Simulation summary

Σ33 (225)[1-10] symmetric tilt grain boundary in fcc Rh
functional: DFT (r2SCAN)
remark: a lower structure may exist
shortest Rh-Rh contact: 2.43 Å